Simulation summary

With HSE06 hybrid DFT, we obtain for an indium atom occupying a germanium lattice site in tetragonal zinc germanate (Zn2GeO4) (I41/amd) (1 in 4) a theoretical widest DOS gap near the Fermi level E_F of 2.298 eV, a theoretical ε(lowest unoccupied) − ε(highest occupied) of 0.000 eV, a M_tot per cell of 1 μ_B and a highest spin moment of any atom of 0.137 μ_B. As measured, undoped Zn2GeO4 (R-3) has a band gap of 4.68 eV.
With optB86b-vdW, we obtain for a tungsten atom occupying a molybdenum lattice site in monoclinic zirconium molybdate (ZrMo2O8) (C2/m) (1 in 8) (remark: doubtful: the cells may differ in a second way, such as a distortion that only some of them made, so their differences needn't come from the stated change) a theoretical widest DOS gap near the Fermi level E_F of 3.125 eV and a theoretical ε(lowest unoccupied) − ε(highest occupied) of 3.125 eV.
With r2SCAN meta-GGA, we obtain for the (110) tetragonal YScAuAg surface (P4mm) (7.3 Å film) an E_surf of 1.15 J/m².
With HSE06 hybrid DFT, we obtain for a germanium atom occupying an antimony lattice site (6-fold site) in orthorhombic CaV3Sb4 (Fmmm) (1 in 16) a ΔE_sub of -0.76 eV.
With DFT (PBEsol), we obtain for a neutral missing iodine atom (site 1 of 4) in monoclinic TlAlI4 (P21/c) (24-atom cell, from the pure elements) a formation enthalpy of 2.73 eV.
With MACE-MPA-0 (machine-learned potential), we obtain for a neutral missing nitrogen atom in rhombohedral Hf6NO (R-3) (32-atom cell, from the pure elements) a formation enthalpy of 4.07 eV.
Calculations on Hf substituting for Zr (8-fold site) in Zr5GaSn3 (P63/mcm) (1 in 20) with HSE06 hybrid DFT yield a ΔE_sub of 0.32 eV.
With HSE06 hybrid DFT, we obtain for orthorhombic Ba4P2O (Cmce) a theoretical electronic band gap of 1.62 eV.